Task: estimate the PBEsol ΔSCF on r2SCAN+rVV10 geometries result for a surface Hf atom (bonded to 5 O and N, and to F of the adsorbate; 1.2 Å below the adsorbate-free surface's top heavy atom) beside reacted HF (split into F (on Hf) and H (on N)) on aminated monoclinic HfO2(001), with 3.8 bridging NH2 and 3.8 bridging OH per nm² (coverage 0.95 per nm²) (remark: its lab check passed, but had no case like this; the surface is metastable, as it has a lower form; other products may be lower; less sure for a transition metal in a compound).
Answer: hafnium 4f7/2 core-electron binding energy shift (ΔCEBE) from the same level in the substrate 0.08 eV